Compound	Space group	Case	Functional	Remark	ΔEf [eV]
La2PdNi3Ga4 intermetallic	P-4m2	neutral point defect Ni_La, vs. pure elements, 30 atoms/cell	DFT (r2SCAN)	-	3.79
TaW3S5Se3	Cm	neutral point defect Se_W (site 2 of 3), vs. pure elements, 24 atoms/cell	PET-OMat-S (machine-learned potential)	doubtful: it includes the strain energy of another functional's geometry	4.73
In7GaSe7S	Pm	neutral In vacancy (site 6 of 7), 32-atom cell, from the pure elements	MACE-MPA-0+D3(BJ) (machine-learned potential)	-	2.06
Ca3Mg2Al intermetallic	P2/m	neutral point defect V_Mg (next to 8 Ca and 6 Mg), vs. pure elements, 48 atoms/cell	DFT-PBEsol	-	0.84
CuIrGeS4	Imma	neutral point defect V_S (next to 1 Cu, 1 Ge and 2 Ir), vs. pure elements, 28 atoms/cell	DFT-PBEsol	-	3.15
manganese tungsten nitride (MnWN2)	P6_3/mmc	neutral point defect V_Mn, vs. pure elements, 32 atoms/cell	DFT (r2SCAN)	doubtful	0.12
potassium hexafluoroiridate(IV)	P-3m1	neutral point defect V_F, vs. pure elements, 27 atoms/cell	DFT-PBEsol	-	3.93
YIrSi	Pnma	neutral Si vacancy, 24-atom cell, from the pure elements	r2SCAN+D3(BJ)+SOC	doubtful: it includes the strain energy of another functional's geometry	3.13
zirconium titanium oxide (ZrTi2O6)	C2	neutral point defect V_O (site 1 of 3), vs. pure elements, 36 atoms/cell	DFT (r2SCAN)	doubtful: it includes the strain energy of another functional's geometry	6.34
PtAu2	I4/mmm	neutral Au interstitial, 27-atom cell, Pt-rich	r2SCAN-L	doubtful: it includes the strain energy of another functional's geometry	6.70
barium lanthanum palladium arsenide (BaLaPd2As2)	P-3m1	neutral point defect O_i, vs. pure elements, 24 atoms/cell	BLYP	doubtful: it includes the strain energy of another functional's geometry	-2.39
In4AlP4Sb	Cm	neutral point defect V_In (site 2 of 4), vs. pure elements, 30 atoms/cell	r2SCAN+D3(BJ)	doubtful: it includes the strain energy of another functional's geometry	4.28
La4Cu3Bi8 intermetallic	P-4m2	neutral point defect V_Cu (site 1 of 3), vs. pure elements, 30 atoms/cell	DFT-PBEsol	-	-0.03
La2PoH4	R-3m	neutral H vacancy (6-fold site), 49-atom cell, from the pure elements	DFT (r2SCAN)	-	1.06
NaBaNb2O6	Cmmm	neutral Nb interstitial, 30-atom cell, from the pure elements	MS-PBEl	doubtful: it includes the strain energy of another functional's geometry	3.99
ordered Si0.5Ge0.125Sn0.375	R3	neutral point defect Sn_Ge, vs. pure elements, 32 atoms/cell	DFT (r2SCAN)	-	-0.11